DFT results

## CaAl2O4(010) surface [#11], 7.5 Å film
HSEsol results
electron affinity: 1.05 eV

## Ni2SnAs(001) surface [#59], 13.0 Å film
HSE06 results
work function: 4.42 eV

## NbW2MoTe8 [#156], neutral Nb-on-Te antisite defect (Nb_Te) (site 4 of 8), 36-atom cell
r2SCAN+rVV10 results
mean outward shift of the defect site's first shell of neighbours: -0.287 Å
largest shift of a host atom: 0.290 Å

## HfTi3Si4 [#26]
r²SCAN results
density of states within about 0.4 eV of the Fermi level: 0.351 states/eV per atom

## V3Rh7 [C2/m]
HSEsol results
theoretical band gap: 0.00 eV

## Sc3Ru2Pt [#164], neutral Pt vacancy (V_Pt), 36-atom cell, from the pure elements
GGA-PBEsol results
formation energy: 3.48 eV

## CoPt3 [Pmmm]
PET-OMat-S (machine-learned potential) results
shear modulus (Hill average): 75.09 GPa
Young's modulus (Hill average): 201.6 GPa
Poisson's ratio (Hill average): 0.343

## CaPd3Bi [#74], neutral Bi-on-Ca antisite defect (Bi_Ca), 30-atom cell
GGA-PBEsol results
density of states within about 0.4 eV of the Fermi level: 0.491 states/eV per atom